{"compound": "Y2ZrSe5", "space_group": "Pnma", "method": "r²SCAN", "minimum zirconium–selenium bond distance d_min [Å]": 2.64, "minimum yttrium–selenium bond distance d_min [Å]": 2.94}
{"compound": "Pu₂Te₆Tl₃Zr", "space_group": "No. 12", "method": "r2SCAN+rVV10", "minimum zirconium–tellurium bond distance d_min [Å]": 2.95, "minimum plutonium–tellurium bond distance d_min [Å]": 3.14, "minimum thallium–tellurium bond distance d_min [Å]": 3.38}
{"compound": "Cu₃Sn", "space_group": "No. 63", "method": "r²SCAN", "closest Cu–Cu contact distance [Å]": 2.55, "minimum copper–tin bond distance d_min [Å]": 2.70}
{"compound": "As₄Hf₃NiPd₃", "space_group": "No. 6", "method": "r²SCAN", "minimum nickel–arsenic bond distance d_min [Å]": 2.41, "minimum palladium–arsenic bond distance d_min [Å]": 2.49, "minimum hafnium–arsenic bond distance d_min [Å]": 2.58}
{"compound": "CsHg₂Se₄Tl", "space_group": "No. 23", "method": "r2SCAN+rVV10", "minimum mercury–selenium bond distance d_min [Å]": 2.47, "minimum thallium–selenium bond distance d_min [Å]": 2.68, "minimum cesium–selenium bond distance d_min [Å]": 3.65}
{"compound": "C₁₀H₁₂N₄O₅S", "space_group": "No. 1", "method": "r2SCAN+rVV10", "minimum carbon–sulfur bond distance d_min [Å]": 1.74}
{"compound": "NaCdSb", "space_group": "Pnma", "method": "r2SCAN+rVV10", "minimum cadmium–antimony bond distance d_min [Å]": 2.88, "minimum sodium–antimony bond distance d_min [Å]": 3.19}
{"compound": "GaSn₂Y₆", "space_group": "No. 189", "method": "r²SCAN", "minimum yttrium–gallium bond distance d_min [Å]": 2.97, "minimum yttrium–tin bond distance d_min [Å]": 3.17}
{"compound": "Ag2InTeSe4", "space_group": "I-4m2", "method": "r²SCAN", "minimum indium–selenium bond distance d_min [Å]": 2.80, "minimum tellurium–selenium bond distance d_min [Å]": 2.83, "minimum silver–selenium bond distance d_min [Å]": 2.85}
{"compound": "Pd3PtCu4", "space_group": "P4/mmm", "method": "r²SCAN", "minimum palladium–copper bond distance d_min [Å]": 2.60, "minimum platinum–copper bond distance d_min [Å]": 2.62}
{"compound": "C₄H₁₂Br₄CuN₂", "space_group": "No. 15", "method": "r2SCAN+rVV10", "minimum nitrogen–hydrogen bond distance d_min [Å]": 1.03, "minimum hydrogen–carbon bond distance d_min [Å]": 1.09, "minimum hydrogen–bromine bond distance d_min [Å]": 2.33, "minimum copper–bromine bond distance d_min [Å]": 2.36}
{"compound": "AlSiTm", "space_group": "No. 63", "method": "r²SCAN", "minimum aluminum–silicon bond distance d_min [Å]": 2.63, "minimum thulium–silicon bond distance d_min [Å]": 2.86}